Task: estimate the PET-OMat-S (machine-learned potential) result for orthorhombic AuCdIn8 (space group C222).
Answer: average volume per atom 27.3 Å³/atom

Q: What does PET-MAD-S 1.6 (machine-learned potential) give for trigonal Ba2HfZrS6 (space group P-3m1)?
A: The average volume per atom is 25.6 Å³/atom.